DFT results

[r2SCAN meta-GGA] MgScGaO4 in Imma: lattice constant a = 5.944 Å, b lattice parameter = 6.068 Å, cell parameter along the c axis = 8.453 Å, mass per unit volume = 4.422 g/cc, mean nearest-neighbor separation = 1.942 Å
[r2SCAN meta-GGA] calcium oxide (CaO) in P63/mmc, under biaxial strain of +1.5% in the (0001) plane: total (electronic + ionic) dielectric constant = 13.7; vs experimental value: unstrained CaO (NaCl type, Fm-3m): static permittivity = 12
[vdW-DF-cx] Mo3NbTi in R3m: cell volume per atom = 15.8 Å3/atom
[HISS] AuLaAs in I41md: DOS near EF (about ±0.2 eV) = 0.383 states/eV per atom
[DFT (PBEsol)] TaCs3S2Se2 in Fmm2, under biaxial strain of -2% in the (001) plane: cell volume per atom = 36.5 Å3/atom
[DFT (PBEsol)] Y3As2Bi in P-3m1, under biaxial strain of -1.6% in the (0001) plane: lowest optical phonon frequency at Γ (imaginary shown as negative) = 83.26 1/cm
[r2SCAN meta-GGA] VLiTe2 in P63/mmc, under biaxial strain of -1% in the (0001) plane (remark: without LO-TO splitting): highest phonon wavenumber at q = 0 (without LO–TO splitting) = 337 1/cm
[r2SCAN meta-GGA] PtBaSb2 in P2/m: DOS near EF (about ±0.2 eV) = 0.134 states/eV per atom, Drude plasma energy ħω_p averaged over directions = 2.277 eV, bulk resistivity × MFP, directional mean = 69.52 10⁻¹⁶ Ω m²
[r2SCAN meta-GGA] BiTaNa2O6 in R3, under biaxial strain of +0.8% in the (0001) plane (remark: without LO-TO splitting): highest phonon wavenumber at q = 0 (without LO–TO splitting) = 822 1/cm
[DSH] half-Heusler SnPtZr, [001] axis strained uniaxially by -1.5%: calculated minimum vertical band gap = 1.733 eV
[WC] Pt4IrCo in C2/m: DOS near EF (about ±0.4 eV) = 1.282 states/eV per atom, degree of spin polarisation around EF = -19.23 %, largest local magnetic moment (spin contribution) = 1.975 Bohr magnetons
[vdW-DF-C09] ordered In0.5Al0.5N in R3m, under biaxial strain of +3% in the (10-10) plane: calculated minimum vertical band gap = 0.581 eV; vs experimental value: In0.5Al0.5N (alloy, wurtzite, P63mc): optical gap = 2.56 eV (film, sputtered on sapphire, degenerate n-type 10^20-10^21 cm-3, Burstein-Moss shifted)
[Stillinger-Weber (force field)] Cd5STe4 in I-4, +1.12% shear strain between [001] and [110]: ΔE vs. the undeformed cell = 0.335 meV/atom, shear stress = 0.310 GPa
[r2SCAN meta-GGA] CoSrO6Br in P312: electron effective mass m* = 1.35 m_0
[mBEEF] Sn3Co6V2Ti in Immm: DOS near EF (about ±0.4 eV) = 0.343 states/eV per atom, degree of spin polarisation around EF = 95.47 %, largest local magnetic moment (spin contribution) = 1.204 Bohr magnetons
[r2SCAN meta-GGA] CoIrW2 in Pmmm: λ = 0.346, electron MFP at 300 K = 10.85 nm
[DFT-LDA] LaAu3Ge in Cm: DOS near EF (about ±0.2 eV) = 0.433 states/eV per atom
[DFT (PBEsol)] Al3BN2P2 in P-4m2 (remark: without LO-TO splitting): highest phonon wavenumber at q = 0 (without LO–TO splitting) = 717 1/cm
[r²SCAN+rVV10] Pt5Mo in Cmmm: formation energy from the elements = -0.21 eV per atom
[DFT (PBEsol)] PtMgO3 in R3c: total (electronic + ionic) dielectric constant = 12.3
[TASK] CdTlFBr2 in P21/m, under biaxial strain of -0.5% in the (001) plane: calculated energy band gap = 4.93 eV
[DFT (PBEsol)] TaVRu2 in P4/mmm: formation energy from the elements = -0.22 eV per atom
[DFT (PBEsol)] stannite-type silver zinc tin sulfide: formation energy from the elements = -0.38 eV per atom
[PET-OMAD-S (machine-learned potential)] GeSi2 in Imma, under biaxial strain of -3% in the (001) plane: cell volume per atom = 20.1 Å3/atom